DFT results

crystal, space group, system, theory, defect formation enthalpy ΔH_f [eV]
Rh2O3(III)-type In2O3, -, "neutral vacant In site, Wyckoff 8c, x = 0.0, y = 0.24, z = 0.82, indium-rich", r²SCAN, 9.1
Rh3La2Si5, "Ibam, #72", "neutral vacant Rh site, 8j site at (0.11, 0.64, 0), Rh-rich conditions", r²SCAN, 2.8